Calculated properties

Se at the Cu/TiN coincidence phase boundary with (111) planes facing each other and N-terminated TiN, most stable site, one solute atom per 0.66 nm², matched at 4:3 surface cells, rotated by 30°, TiN strained by -2.4% and -2.4%; DFT-r2SCAN (remark: an idealized interface, with no sites tried inside the TiN); nearest Cu neighbour distance from the Se solute: 2.46 Å; net atomic charge of the Se solute (Bader): -0.52 e; atomic volume of the Se solute (Voronoi): 12.2 Å3